Calculated properties

Crystal & Space group & System & Method & Remark & Result \\
\hline
Ge & P6$_{3}$/mmc, hexagonal & hexagonal-diamond structure & RPBE & - & lattice constant a 4.098 Å; lattice constant c 6.754 Å \\
sinoite (Si$_{2}$N$_{2}$O) & - & Sc$_{Si}$ center, in its lowest form at each charge & DFT (r2SCAN) & the supercell may bias an open shell's anisotropy; not checked against measurements & slope of the formation energy with tensile biaxial strain in the (001) plane (charge +1, Fermi level at the valence band top) -174 meV/%; slope of the formation energy with tensile strain under uniaxial stress along [100] (charge +1, Fermi level at the valence band top) -116 meV/% \\
bare monoclinic HfO2(001) & - & surface Hf atom (bonded to 4 O, and to C of the adsorbate; 0.9 Å below the adsorbate-free surface's top heavy atom) beside intact adsorbed SiMe3(NHSiMe3), coverage 0.95 per nm² & HSE06 ΔSCF on r²SCAN+rVV10 geometries & its lab check passed, but had no case like this; the surface is metastable, as it has a lower form; its calibration, in a metal, may not carry over; at best metastable, as a reacted form is lower; a bond of the surface opens; less sure for a transition metal in a compound & core-level Hf 4f7/2 binding energy (from the vacuum level of the adsorbate-free surface, calibrated to one measured line) 22.37 eV \\
clean amorphous InGaZnO$_{4}$ after replacing O with 2 F at 3.4 nm⁻² & - & recoil ejection of ZnF from the surface, kick along the outward normal to the group ZnF as a whole with ligands that it shared with its neighbours, which has 2 Zn-O, 2 Zn-F and 1 F-Ga bonds to the surface and whose Zn lies 1.20 Å below the highest atom, 1.16 nm² cell at 0 K & RPBE on r²SCAN geometries & not checked against measurements; a learned potential made the glass & frozen-atom removal energy (to take neutral ZnF far away with every atom frozen) 6.60 eV \\
Mo & Im$\bar{3}$m, cubic & substitutional-interstitial Si-C pair (Si on the Mo site), 108-site supercell, 1.82 Å apart, sharing no host neighbours, C beside 5 Mo & DFT (r2SCAN) & not checked against measurements; the interaction reaches far, so further shells and periodic images may matter & binding energy (positive if they attract) 0.668 eV \\
bond scission of adsorbed SiHF$_{2}$ that gives SiF$_{2}$* and H* on platinum (111) & - & - & optB88-vdW//rev-vdW-DF2 & not checked against measurements & reaction energy (each species adsorbed separately) -0.90 eV \\
reaction AlH(CH3)2* → Al(CH3)2* + H* on Al-terminated γ-TiAl(110) precovered with 7.3 I per nm² & - & 1.37 nm² cell & rev-vdW-DF2 & this method missed its lab check on clean surfaces' barriers; the layer has a lower arrangement that the search missed; the surface itself rearranges; counts from the reactant's rearranged layer; the search may have missed a lower arrangement of the layer; may include a further rebuilding of the surface; the barrier may be too low, as DFT didn't follow the whole path; it binds differently on the clean surface & energy of the transition state less that on the clean surface, both relative to the gas 0.87 eV \\
non-crystalline In–Ga–Zn oxide with [In]:[Ga]:[Zn] = 1:3:6 & - & O atom (neighbours Ga at 1.90 Å (which has 4 O), Zn at 1.97 Å (4 O), Zn at 2.03 Å (3 O), In at 2.17 Å (5 O); 2.61 Å from the defect) at an O vacancy (charge 0; the missing O was bonded to 1 Ga and 3 Zn; nearest metals Ga at 1.6 Å, Zn at 1.7 Å, Zn at 1.8 Å, Zn at 2.7 Å and Zn at 3.0 Å), 1 eV broadening, energy scale calibrated to ZnO's measured peak & r²SCAN with a full core hole & not checked against measurements; a learned potential made the glass & peak cross-section of the O K-edge absorption (1st of 2 peaks) 1.41 Mb; peak cross-section of the O K-edge absorption (2nd of 2 peaks) 0.71 Mb \\
α-cristobalite SiO2(101) with 4.9 single silanols per nm² & - & band of the scissor of CH2 bonded to C and N (mixed with the antisymmetric deformation of CH3 bonded to C; one mode per cell) at the reacting site before the step O-Hf(NEtMe)(OH)2* + H2O → O-Hf(OH)3* + HNEtMe (earlier: Hf(NEtMe)4 binds at O-H and loses NEtMe as HNEtMe, then H2O replaces the grafted group's NEtMe with OH, releasing HNEtMe (twice)), 1.6 nm² cell & r²SCAN+rVV10 & such values missed their lab check in r2SCAN+rVV10 & harmonic wavenumber 1470 cm-1; harmonic wavenumber with D in place of H 1060 cm-1 \\
single layer of SnS-type PbGeSSe with Ge and Se in the upper sublayer and Pb and S in the lower sublayer & - & uniform polarization reversal at fixed lattice, s is the path length over all atoms & r²SCAN+rVV10 & not checked against measurements & energy relative to the start at s = 0.7 Å 46.2 meV per 4-atom cell; energy relative to the start at s = 0.83 Å 12.6 meV per 4-atom cell; energy relative to the start at s = 0.94 Å -0.1 meV per 4-atom cell \\
TaN & Fm-3m & free-standing 0.42 nm diameter [111] nanowire, 10 atoms per repeat, as Ta5N5 & DFT (r2SCAN) & not checked against measurements & excess energy over the bulk crystal (0 K) 1.605 eV/atom; excess energy per nominal surface area (0 K) 2.55 J/m² \\
Ga$_{2}$O$_{3}$ in the amorphous phase & - & O atom (bonded to 3 Ga; 3.17 Å from the defect) at an O vacancy (charge +2; the missing O was bonded to 4 Ga; nearest metals Ga at 2.0 Å, Ga at 2.1 Å, Ga at 2.5 Å, Ga at 2.7 Å and Ga at 3.1 Å) & DFT (r2SCAN) & not checked against measurements; a learned potential made the glass; without the cell's charged background, about 0.2 eV higher per unit of positive charge; with the core hole its sign may differ & initial-state O 1s binding-energy shift (relative to its element's mean in the defect-free film) -0.04 eV; initial-state O 1s binding-energy shift (relative to the same atom without the defect) -0.48 eV \\
bare anatase TiO2(101) & - & C atom (bonded to H, C and S; one of 2 alike) of intact adsorbed thiophene, coverage 0.86 per nm² & PBEsol ΔSCF on r²SCAN+rVV10 geometries & not checked against measurements & core-level C 1s binding-energy shift (relative to C bonded to H, C and S in gaseous thiophene) -0.56 eV \\
the aqueous cleavage of the Si-H bond of Si(SiH3)(OH)2-H (a cluster model of silicon) by water (helped by NH3) & - & 3 further explicit waters, etchant at 1 mol/L, an alternative to the lowest path found, associative path & ωB97M-V/SMD//B3LYP-D4 & this method missed its lab check & Gibbs energy barrier at 25 °C (largest rise from the reactants or any minimum reached first) 71.1 kJ/mol \\
inward migration of atomic fluorine at the (111) surface of iridium & - & 1.7 F atoms/nm², from its most stable site on the surface to that 2.15 to 4.3 Å deep & RPBE on rescaled rev-vdW-DF2 geometries & not checked against measurements; the saddle leads to a state with a displaced host atom & overall barrier (without zero-point energy) 6.51 eV \\
perovskite superlattice with BaTiO$_{3}$ and BaSnO$_{3}$ layered parallel to the (111) plane & - & 1 and 1 cation planes in turn, stress-free, space group Fm-3m & DD-PBE0 on r²SCAN+rVV10 geometries & not checked against measurements & calculated band gap 4.73 eV \\